Simulation summary

formula  space group  case  theory  remark  result
gas-phase dissociation Rh(CO)(PMe3)⁻ → Rh(PMe3)⁻ + CO  -  -  ωB97M-V//ωB97X-D3(BJ)  not checked against measurements  dissociation energy at 0 K 2.43 eV
reaction Al(C2H5)(EtCp)* → Al(C2H5)* + (EtCp)* on Al/Co-terminated CoAl(110)  -  -  harmonic transition-state theory on RPBE//rev-vdW-DF2  the saddle has no imaginary mode on a rigid slab  log10 of the backward rate constant in s⁻¹ (300 °C, per site at unit coverages) 7.1
unsupported (111) nanosheet comprising 3 cationic layers of orthorhombic Pca21-ZrO2  -  polar along c, each face carrying 4 H2O per 46 Å² cell, with 1 H⁺ fewer on the positive face and 1 more on the negative face  r2SCAN+rVV10  not checked against measurements; some molecules are loosely bound and turn easily; sensitive to the arrangement of H; the k-mesh can miss a band edge  ionisation energy (polarization's positive face) 6.26 eV; ionisation energy (polarization's negative face) 5.66 eV; electron affinity (polarization's positive face) 1.53 eV; electron affinity (polarization's negative face) 0.94 eV; calculated band gap (counting any surface states) 4.72 eV
amorphous gallium zinc oxide (Ga:Zn = 1:1 in atomic ratio) with interstitial hydrogen  -  mean across sites  DD-PBE0  a learned potential made the glass; not checked against measurements; some of its traps are shallow in r2SCAN, and may ionise in a larger cell  energy as a hydroxyl beside two trapped electrons less that as a hydride (charge -1) -0.12 eV
the reaction NiO(EtCp)* → Ni(EtCp)* + O* on Ni(111)  -  -  optB88-vdW//rev-vdW-DF2  this method puts whole depositions too far uphill  reaction energy (each species adsorbed separately) -0.17 eV
carbon (C)  Fd-3m, no. 227  interstitial gold  DD-RSH-CAM  the guest may have taken a host atom's site  distance from the Au atom to its nearest neighbour, C (charge +2) 1.91 Å; distance from the Au atom to its nearest neighbour, C (charge +1) 1.90 Å; distance from the Au atom to its nearest neighbour, C (charge 0) 1.87 Å; distance from the Au atom to its nearest neighbour, C (charge -1) 1.87 Å
HfO2  Pca21  Si on Hf's site next to a vacancy of Hf, in the lowest form on its migration path  DFT (r2SCAN)  a rival form or path lies close; an unsure charge correction; not checked against measurements  relaxation volume (charge -4, Fermi level at the valence band top) 12.5 Å³; relaxation volume (charge -4, Fermi level at the conduction band bottom) 5.4 Å³
amorphous gallium-zinc oxide (1:5 Ga:Zn)  -  O atom (of a hydroxyl; neighbours Ga at 1.91 Å (which has 4 O), Zn at 2.02 Å (4 O), Zn at 2.21 Å (4 O); H at 1.015 Å; 1.01 Å from the defect) at interstitial H (charge -1; as a hydroxyl; nearest metals Zn at 2.2 Å, Ga at 2.3 Å, Zn at 2.5 Å, Zn at 2.6 Å and Zn at 2.7 Å)  DFT (r2SCAN)  not checked against measurements; a learned potential made the glass; metals trap two of the electrons, and in HSE06 such forms are almost never as stable as charge +1; includes a lasting rearrangement of the glass; without the cell's charged background, about 0.2 eV higher per unit of positive charge; with the core hole its sign may differ  initial-state O 1s binding-energy shift (relative to its element's mean in the defect-free film) 0.66 eV; initial-state O 1s binding-energy shift (relative to the same atom without the defect) -0.11 eV
amorphous In-Ga-Zn oxide (In:Ga:Zn = 4:2:3)  -  O atom (bonded to 2 In and 1 Zn; to 3 In without the defect; 1.58 Å from the defect) at interstitial H (charge -1; as a hydroxyl; nearest metals In at 2.6 Å, In at 2.7 Å, In at 2.8 Å, In at 2.8 Å and Zn at 3.1 Å)  LAK on r2SCAN geometries  such values missed their lab check; a learned potential made the glass; it may ionize in a larger cell; metals trap two of the electrons, and in HSE06 such forms are almost never as stable as charge +1; includes a lasting rearrangement of the glass  quadrupole coupling C_Q of ¹⁷O 2.80 MHz
SnF4(001)  -  reaction SnI* + 3 F* → Sn vacancy + SnF3I(g) at a top Sn atom (originally bonded to 6 F), 1.65 nm² cell  ωB97M-V//r2SCAN+rVV10  not checked against measurements  desorption energy of the etch product 4.25 eV
hexagonal La2O3  P-3m1  Ru on La's site, with the pure elements as reservoirs  r2SCAN with HSE06 band edges  not checked against measurements  formation energy with Fermi level in mid gap 7.93 eV; most stable charge with Fermi level in mid gap 0.00 e
the reaction (CH3)3CN* + O* → CH3C(CH2)(CH3)N* + OH* on Mo(110)  -  -  rev-vdW-DF2  not checked against measurements  reaction energy (each species adsorbed separately) 0.86 eV